formula  symmetry  case  theory  largest atomic spin magnetic moment [μ_B]  total energy with respect to the solution started from parallel spins [meV per Cr atom]
H4CrO2Cl2  C2/m  spins 120° spiral  hybrid DFT (HSE06)  3.698  -7.477